With HSE06+D3, we obtain for C20H8S2 (P21/c) (at 4 GPa) a calculated VBM–CBM gap of 2.6 eV.